Simulation summary

Q: What does r²SCAN give for IrZn₂Ga (space group P6₃/mmc, No. 194)?
A: The mean Ir Bader volume is 21.6 Å³, the mean Zn Bader volume is 13.1 Å³ and the mean Ga Bader volume is 13.7 Å³.

Q: What does r²SCAN give for ErCu₂In (space group Fm-3m, No. 225)?
A: The 5p orbital population per In atom (occupied states) is 2.7 and the centre of gravity of the occupied In 5p states with respect to the Fermi energy is -2.69 eV.

Task: estimate the r2SCAN+rVV10 result for CsKPdTe₂ (space group Imm2, No. 44).
Answer: K quadrupolar coupling magnitude 1.91 MHz, highest NQR transition frequency for K 1.01 MHz, principal component of the electric field gradient at the tellurium site -30.4 ×10²¹ V/m² and Te-site field-gradient asymmetry parameter 0.00

Task: estimate the r2SCAN+rVV10 result for NaTbSe₂ (space group R-3m, No. 166).
Answer: ΔE(VB1–VB2) 0.00 eV